DFT results

La1 Nb1 O6 Pb2 in Pmm2, orthorhombic
functional: PBE
calculated density: 6.753 g/cm³
average nearest-neighbor distance: 2.094 Å
a-axis lattice constant: 4.002 Å
b-axis length: 8.070 Å
unit-cell parameter c: 5.652 Å
avg. NN distance at the La site (5 neighbors): 2.344 Å